When the (100) surface of CaFeO3 (Pnma) (5.3 Å film) is calculated with DFT-r2SCAN, the largest atomic spin magnetic moment is 3.002 μ_B.
We ran TASK on MoBr4 (C2/m) and found that its largest atomic spin magnetic moment is 1.012 μ_B.
When a neutral Na vacancy (V_Na) in orthorhombic NaSrRu₂O₆ (Pmc2₁, #26) (40-atom supercell) is calculated with DFT-r2SCAN, the largest atomic spin magnetic moment is 1.464 μ_B.
When the (010) surface of AgSnCrSe3 (Cmcm) (21.5 Å film) is calculated with DFT-HSE06, the largest atomic spin magnetic moment is 3.070 μ_B.
When orthorhombic In₂MnTeO₈ (Cmmm, #65) is calculated with LDA+U, the largest atomic spin magnetic moment is 3.083 μ_B.
When monoclinic Ag₂FeSnSe₂S₂ (Pc, #7) is calculated with DFT-r2SCAN (remark: not the ground state), the largest atomic spin magnetic moment is 3.338 μ_B.
We ran r²SCAN+D3(BJ) on a 2D slab of monoclinic PbMnBr₄ (P2/m, #10) (1-layer slab) and found that its largest atomic spin magnetic moment is 4.627 μ_B.
When a tetragonal PrZnSbO(100) slab (P4/nmm, #129) (6.1 Å thick) is calculated with DFT-PBEsol, the largest atomic spin magnetic moment is 1.912 μ_B.
When a (001) film of FeF2 (about 10 Å thick, with H for the outermost F) is calculated with DFT-HSE06, the largest atomic spin magnetic moment is 3.678 μ_B.
We ran DFT-PBEsol on a rhombohedral LiCrSe₂(112̄0) slab (R3̄m, #166) (3.7 Å thick) and found that its largest atomic spin magnetic moment is 2.830 μ_B.
When a 2D slab of monoclinic Tl₂ReBr₆ (C2/m, #12) (2L) is calculated with r²SCAN+rVV10 (remark: not the ground state), the largest atomic spin magnetic moment is 2.143 μ_B.
When rhombohedral Ba₆Ni₅O₁₅ (R32, #155) is calculated with PBEsol+U, the largest atomic spin magnetic moment is 1.769 μ_B.
We ran DFT-r2SCAN on rhombohedral CoOsF₆ (R3̄, #148) and found that its largest atomic spin magnetic moment is 2.710 μ_B.
When monoclinic Ni₂Ge₃O₈ (C2/m, #12) is calculated with DFT (LDA), the largest atomic spin magnetic moment is 1.572 μ_B.
We ran DFT-PBEsol on an orthorhombic AgNi₂GaF₈(010) slab (Cmmm, #65) (10.1 Å thick) and found that its largest atomic spin magnetic moment is 1.660 μ_B.
We ran r²SCAN+rVV10 on rhombohedral NiSnF₆ (R3̄, #148) and found that its largest atomic spin magnetic moment is 1.770 μ_B.
We ran AM05 on the (010) surface of FeBi2HfO6 (P21/c) (9.0 Å film) and found that its largest atomic spin magnetic moment is 3.571 μ_B.
When a cubic TaRuFeAl(110) slab (F4̄3m, #216) (8.5 Å thick) is calculated with DFT-PBEsol, the largest atomic spin magnetic moment is 0.983 μ_B.
We ran DFT (LDA) on a neutral N-on-Br antisite (N_Br) in monoclinic Ba₂CN₂BrI (Cm, #8) (28-atom supercell) (remark: doubtful: differences from other cells or methods may come from unequal k-meshes, smearings or other settings) and found that its largest atomic spin magnetic moment is 1.163 μ_B.
We ran DFT-HSE06 on a Mo atom occupying an Y lattice site (Mo_Y) in thortveitite-type YDS (sublattice concentration 1/6) (remark: doubtful: two programs disagree under PBEsol) and found that its largest atomic spin magnetic moment is 2.011 μ_B.
When CrPO5 (Cc) is calculated with PBEsol+U, the largest atomic spin magnetic moment is 1.211 μ_B.
We ran MS0 on CrAl (Fd-3m) and found that its largest atomic spin magnetic moment is 2.737 μ_B.
We ran DFT-HSE06 on a monoclinic Ba₂CuP₂O₈(001) slab (C2/m, #12) (19.8 Å thick) (remark: not the ground state) and found that its largest atomic spin magnetic moment is 0.771 μ_B.
When trigonal AgMnSe₂ (P3̄m1, #164) is calculated with HSE12, the largest atomic spin magnetic moment is 4.420 μ_B.
When a (0001) slab of rhombohedral NiSnO₃ (nickel(II) stannate) (R3̄, #148) (9.2 Å thick) is calculated with DFT-HSE06, the largest atomic spin magnetic moment is 1.725 μ_B.
When åkermanite-type Sr₂CuSi₂O₇ is calculated with DFT-r2SCAN, the largest atomic spin magnetic moment is 0.708 μ_B.
We ran HSEsol on an orthorhombic MnBiSe₂Br(001) slab (Pnma, #62) (12.7 Å thick) (remark: not the ground state) and found that its largest atomic spin magnetic moment is 4.621 μ_B.
We ran DFT-PBEsol on CsReF6 (R-3) and found that its largest atomic spin magnetic moment is 1.080 μ_B.
When Sr3Cr2O8 (R-3m) is calculated with r²SCAN-L (remark: doubtful: differences from other cells or methods may come from unequal k-meshes, smearings or other settings), the largest atomic spin magnetic moment is 0.905 μ_B.
When the (100) surface of ZnVO3 (Pnma) (10.2 Å film) is calculated with DFT-HSE06, the largest atomic spin magnetic moment is 1.020 μ_B.
We ran DD-r²SCANH on BaSrCrNbO6 (F-43m) (remark: not the ground state) and found that its largest atomic spin magnetic moment is 2.826 μ_B.
We ran DFT-HSE06 on a Re atom occupying a Nb lattice site (Re_Nb) in wolframite-type scandium orthoniobate (with 25% rhenium) (remark: doubtful) and found that its largest atomic spin magnetic moment is 1.056 μ_B.